[r²SCAN+U] FeTe3O7Br (space group #14): electrons per atom (filled shells, Br 4p) = 5.6, band centre from the valence band top (filled shells, Br 4p) = -0.95 eV, electrons per atom (filled shells, O 2p) = 5.0, band centre from the valence band top (filled shells, O 2p) = -3.32 eV
[DFT-r2SCAN] Mg4Rh7Ge6 (space group #229): interband ε2 (3 eV) = 15, interband ε2 (5 eV) = 7.2
[DFT-r2SCAN] Er(SO4)(OH) (space group P21/c): electron mass (at 4° from a) = 1.0 m_e, electron mass (at 4° from the normal to the ab plane) = 1.2 m_e, electron mass (along b) = 1.7 m_e
[r²SCAN+rVV10] RbBaPTe4 (space group #11): quadrupole coupling size (Ba) = 37.1 MHz, highest NQR line (Ba) = 18.5 MHz, field gradient Vzz (P) = 1.15 ×10²¹ V/m², field gradient's asymmetry (P) = 0.49
[DFT-r2SCAN] Rb2LiNd(BO3)2 (space group #57): field gradient Vzz (Rb) = 4.47 ×10²¹ V/m², field gradient's asymmetry (Rb) = 0.69, quadrupole coupling size (Rb) = 14.4 MHz, highest NQR line (Rb) = 7.76 MHz, field gradient Vzz (Li) = 0.099 ×10²¹ V/m², field gradient's asymmetry (Li) = 0.06
[DFT-HSE06] CsTl2VBr8 (space group P2/m): calculated band gap = 0.20 eV
[DFT-r2SCAN] MgPt3In2 (space group #10): interband ε2 (3 eV) = 11, interband ε2 (5 eV) = 7.3
[DFT-r2SCAN] Hf4Ir7Ga6 (space group Im-3m): volume = 15.9 Å³ per atom